Simulation summary

PBE predicts that InRhS2 (R3m) has a magnetic moment of 0.0 μB per atom.

r²SCAN predicts that NaMgBN2 (P4/nmm) has a magnetic moment of 0.0 μB per atom.

r²SCAN predicts that NaPbF3 (R3c) has a magnetic moment of 0.0 μB per atom.

r2SCAN+rVV10 gives NaSb3O4Cl2 (Amm2) a magnetic moment of 0.0 μB per atom.

r²SCAN predicts that LaReN2 (P4/mmm) has a magnetic moment of 0.0 μB per atom.

r²SCAN predicts that YCd2Sn (P4/mmm) has a magnetic moment of 0.0 μB per atom.

r²SCAN gives La3Th5P8 (R-3m) a magnetic moment of 0.0 μB per atom.

r²SCAN gives NbO(PO4) (Cc) a magnetic moment of 0.0 μB per atom.

r²SCAN predicts that Li6Pt7Al16 (Fm-3m) has a magnetic moment of 0.0 μB per atom.

r²SCAN gives scheelite-type CaZnF4 a magnetic moment of 0.0 μB per atom.

r2SCAN+rVV10 predicts that Ba2HgAs2 (Pmma) has a magnetic moment of 0.0 μB per atom.

r2SCAN+rVV10 predicts that NbSeCl (R3m) has a magnetic moment of 0.0 μB per atom.